Calculated properties

Cu2WSe4 in I-42m
functional: r2SCAN+rVV10
κ_lat along the a axis at 300 K from the phonon Boltzmann equation in r2SCAN: 6.24 W m-1 K-1
lattice thermal conductivity along the b axis at 300 K (BTE, r2SCAN): 6.24 W m-1 K-1
lattice contribution to the c-axis thermal conductivity at 300 K from Boltzmann transport theory at the r2SCAN level: 1.33 W m-1 K-1
phonon mean-free-path at a normalised accumulated thermal conductivity of 0.5 at 300 K (Peierls–Boltzmann equation, r²SCAN): 48.4 nm
r2SCAN-BTE orientationally averaged lattice thermal conductivity at 300 K in the isotopically pure limit: 4.69 W m-1 K-1
Γ_4ph/Γ_total of heat-carrying phonons at 300 K (r2SCAN, BTE): 11.0 %